Computed values

When the product complex of the gas-phase ligand exchange Ru(Me-amd)2(CO)2 + SiH2Cl2 → Ru(Me-amd)Cl(CO)2 + SiH2ClN(C(CH3)(NCH3))(CH3) (singlet; Me-amd: N,N'-dimethylacetamidinate) is calculated with r2SCAN-D4//ωB97X-D3(BJ) (remark: not checked against measurements), the enthalpy at 298 K relative to the separated reactants is -39.8 kJ/mol.
We ran PBE0-D3(BJ) on the gas-phase reaction Ti(NEtMe)(OMe)3 → Ti(NHMe)(OMe)3 + C2H4 (remark: not checked against measurements) and found that its reaction enthalpy at 298 K is 98.2 kJ/mol and its reaction entropy at 298 K and 1 bar is 172 J/(mol K).
We ran ωB97M-V without VV10//ωB97X-D3(BJ) on gaseous SiF3(SMe) (name: trifluoro(methanethiolato)silane) (remark: not checked against measurements) and found that its mean static electronic polarizability is 8.23 Å³.
We ran LAK on r2SCAN geometries on InAs (F-43m) with Mg on 3.12% of the In sites (5.6×10²⁰ cm⁻³) (periodic array of neutral dopants, at the undoped r2SCAN+rVV10 lattice, no spin-orbit coupling) (remark: not checked against measurements) and found that its Fermi level below the valence band edge (undoped host with as many holes in jellium) is 0.175 eV.
We ran ωB97M(2)//PBE0-D3(BJ) on the gas-phase reaction W(NEtMe)6 → WH(NEtMe)5 + MeN=CHMe (remark: not checked against measurements) and found that its activation enthalpy at 298 K (one step) is 253.4 kJ/mol.
We ran rev-vdW-DF2 on (dimethylamino)silane on clean Al(111) (coverage 0.91 per nm², intact) and found that its shortest bond from adsorbate N to surface Al is 2.23 Å.
When Ir(CH3C(O)CC(CH3)O)(acac)2 adsorbed on Ir(111) (acac: acetylacetonate) is calculated with rev-vdW-DF2, the shortest bond from adsorbate Ir to surface Ir is 2.58 Å, the shortest bond from adsorbate O to surface Ir is 2.10 Å, the shortest bond from adsorbate C to surface Ir is 2.05 Å, the longest C-C bond length within the adsorbate is 1.55 Å, the longest C-O bond length within the adsorbate is 1.43 Å and the longest Ir-O bond length within the adsorbate is 2.08 Å.
We ran DFT-r2SCAN on an O atom (bonded to 3 Ga; 3.07 Å from the defect) at an O vacancy (charge 0; the missing O was bonded to 2 Ga and 2 Zn; nearest metals Zn at 1.6 Å, Ga at 1.6 Å, Zn at 2.2 Å, Ga at 2.3 Å and Ga at 3.2 Å) in amorphous Ga-Zn oxide (Ga:Zn = 5:1) (remark: such values missed their lab check; a learned potential made the glass) and found that its quadrupole coupling C_Q of ¹⁷O is 5.81 MHz and its field-gradient asymmetry η is 0.31.
When adsorbed SiBr2N(CH3)2 on Si-terminated tetragonal MoSi2(112) is calculated with RPBE//rev-vdW-DF2 (remark: the same calculation in rev-vdW-DF2 missed its lab check), the formation energy (against CH4(g), NH3(g), SiH4(g), HBr(g) and H2(g)) is 0.21 eV.
When HCl adsorbed on bare monoclinic HfO2(-111) (coverage 0.76 per nm², reacted: split into Cl (on Hf) and H (on O), 1 Cl-H bond opened) is calculated with rev-vdW-DF2//r2SCAN+rVV10 (remark: not checked against measurements), the reactive adsorption energy from the gas (negative if exothermic) is -1.91 eV.
We ran one-shot HSE06 on r2SCAN+rVV10 orbitals and geometries on a free-standing (001) film of 6 cation layers cut from θ (C2/m) Al2O3 (indexed on a 11.8 × 2.9 × 5.6 Å cell, 2×1 cell, with 1 × (O replaced by 2 Cl) on each face per 34 Å² cell) (remark: not checked against measurements) and found that its surface energy (mean of both faces, relative to the crystal and free HCl and H2O at 0 K) is 1.0 J/m², its energy relative to the bulk α (corundum, R-3c) phase and free HCl and H2O at 0 K is 227.7 meV per cation, its energy of the crystal that it was cut from relative to the bulk α (corundum, R-3c) phase is 45.1 meV per cation, its energy change from the bare film (per O replaced by 2 Cl, taking up HCl and giving off H2O, negative if favorable) is -2.825 eV and its change in ionisation energy from the bare film (from the bulk band edge, mean of both faces) is 0.42 eV.
When wurtzite GaN with Li on 4.17% of the cation sites and P on 4.17% of the cation sites (stress-free, one quasi-random Ga44Li2P2N48 cell) is calculated with r2SCAN+rVV10 (remark: not checked against measurements), the static permittivity perpendicular to c (at fixed strain) is 9.95 and the static permittivity along c (at fixed strain) is 10.91.